{"formula": "Co3Si", "sg": "P6_3/mmc, no. 194", "case": "vanadium dopant on a Si site, 1-in-6 replacement", "xc": "r²SCAN+rVV10", "ΔE_sub [eV]": 0.66}
{"formula": "GeIn2MgN4", "sg": "I-42m, no. 121", "case": "Al_Mg defect, 1-in-5 replacement", "xc": "r²SCAN", "remark": "doubtful", "ΔE_sub [eV]": 0.11}
{"formula": "Mg2N3P", "sg": "Cmc2_1, no. 36", "case": "Bi_P defect, 1-in-8 replacement", "xc": "PET-OMat-S (machine-learned potential)", "ΔE_sub [eV]": 6.77}
{"formula": "ZnN6", "sg": "C2", "case": "Tl substituting for Zn, 1 in 4", "xc": "AM05", "remark": "doubtful: it includes the strain energy of another functional's geometry", "ΔE_sub [eV]": 2.07}
{"formula": "AuIn6Sr2", "sg": "P-3m1, no. 164", "case": "Sn_In defect, 1-in-36 replacement", "xc": "GGA-PBEsol", "remark": "doubtful: the k-mesh, or the interpolation on it, may be too coarse", "ΔE_sub [eV]": -0.27}
{"formula": "SnPt3S4Se4", "sg": "P-3m1", "case": "Cl substituting for S (site 1 of 2), 1 in 16", "xc": "r²SCAN+D3(BJ)+SOC", "remark": "doubtful: it includes the strain energy of another functional's geometry", "ΔE_sub [eV]": 0.72}
{"formula": "CaF2-type platinum dialuminide", "case": "Cd_Pt defect, 1-in-16 replacement", "xc": "r²SCAN+SOC", "remark": "doubtful", "ΔE_sub [eV]": 3.20}
{"formula": "F2NaO2V", "sg": "P2_1, no. 4", "case": "Ta_V defect, 1-in-4 replacement", "xc": "HSE", "ΔE_sub [eV]": -1.82}
{"formula": "Mn2FeGaC", "sg": "P2/m", "case": "Ge substituting for C, 1 in 6", "xc": "N12", "remark": "doubtful: it includes the strain energy of another functional's geometry", "ΔE_sub [eV]": 2.91}
{"formula": "Rb4AuICl2", "sg": "P2/m", "case": "Br substituting for Cl (site 2 of 2), 1 in 8", "xc": "HSE", "ΔE_sub [eV]": 0.25}
{"formula": "Ge2La6Se3Si", "sg": "P-1, no. 2", "case": "Sn_Ge defect, 1-in-6 replacement", "xc": "HSE", "remark": "doubtful: it includes the strain energy of another functional's geometry", "ΔE_sub [eV]": 0.50}
{"formula": "B2Ir2LaN", "sg": "I4/mmm, no. 139", "case": "Pb_Ir defect, 1-in-10 replacement", "xc": "r²SCAN+SOC", "ΔE_sub [eV]": 4.40}
{"formula": "Ba2GeSe4", "sg": "P2_1/m, no. 11", "case": "P_Se defect (site 2 of 3), 1-in-16 replacement", "xc": "r²SCAN", "ΔE_sub [eV]": 2.32}
{"formula": "Mo3N6NbTi2", "sg": "R3, no. 146", "case": "As_N defect (site 1 of 2), 1-in-24 replacement", "xc": "HSE", "ΔE_sub [eV]": 4.51}
{"formula": "As4Au2Ba3Zn2", "sg": "P-3m1, no. 164", "case": "Cd_Au defect, 1-in-6 replacement", "xc": "GGA-PBEsol", "ΔE_sub [eV]": 0.91}
{"formula": "1T-hafnium ditelluride", "sg": "P-3m1, no. 164", "case": "Nb_Hf defect, 1-in-9 replacement", "xc": "SevenNet-l3i5 (machine-learned potential)", "remark": "doubtful: it includes the strain energy of another functional's geometry", "ΔE_sub [eV]": 1.44}